1. LiZnCl3 (Cmc21), Cu substituting for Zn, 1 in 6: rVV10 calculated max. energy gap near E_F 3.197 eV, calculated gap between the highest occupied and lowest unoccupied levels 0.205 eV